Simulation summary

Compound & System & Method & Remark & Result \\
\hline
hydrogen-occupied oxygen vacancy (one H) in a-In-Hf-Zn-O, metal atomic ratio In:Hf:Zn = 3:1:2 & averaged over sites & DD-PBE0 + transition-state theory with r2SCAN prefactors & a learned potential made the glass; not checked against measurements & log10 hopping rate [s⁻¹], easiest (lowest-Ea) H hop among metals, charge +1, 100 °C -2.9; log10 hopping rate [s⁻¹], easiest (lowest-Ea) H hop among metals, charge +1, 250 °C 1.7; log10 hopping rate [s⁻¹], easiest (lowest-Ea) H hop among metals, charge +1, 400 °C 4.3 \\
hydrogen-occupied oxygen vacancy (one H) in a-In-Ga-Zn-O, metal atomic ratio In:Ga:Zn = 2:1:1 & averaged over sites & HSE06 (relaxed in HSE06) + transition-state theory with r2SCAN prefactors & a learned potential made the glass; not checked against measurements & log10 hopping rate [s⁻¹], easiest (lowest-Ea) H hop among metals, charge +1, 100 °C -9.4; log10 hopping rate [s⁻¹], easiest (lowest-Ea) H hop among metals, charge +1, 250 °C -2.9; log10 hopping rate [s⁻¹], easiest (lowest-Ea) H hop among metals, charge +1, 400 °C 0.7 \\
H_i in a-In-Hf-O (In:Hf = 5:1) & averaged over sites & HISS + transition-state theory with r2SCAN prefactors & a learned potential made the glass; not checked against measurements; only 7 of 18 sites gave a value; in r2SCAN it would probably ionise first at some sites; a larger cell would probably lower r2SCAN's barrier at some sites & log10 of the hop rate (s⁻¹) for the lowest-barrier jump of metal-bound H to form a hydroxyl, charge state -1, 100 °C -0.1; log10 of the hop rate (s⁻¹) for the lowest-barrier jump of metal-bound H to form a hydroxyl, charge state -1, 250 °C 3.6; log10 of the hop rate (s⁻¹) for the lowest-barrier jump of metal-bound H to form a hydroxyl, charge state -1, 400 °C 5.7 \\
interstitial F in amorphous InGaZnO4 & mean over sites & HSE06 + transition-state theory with r2SCAN prefactors & a learned potential made the glass; not checked against measurements; a lower hop is often missed; one hop doesn't show how mobile it is & decimal logarithm of the per-second rate for F hopping to another site over the lowest barrier, charge -1, at 100 °C -1.8; decimal logarithm of the per-second rate for F hopping to another site over the lowest barrier, charge -1, at 250 °C 2.4; decimal logarithm of the per-second rate for F hopping to another site over the lowest barrier, charge -1, at 400 °C 4.7 \\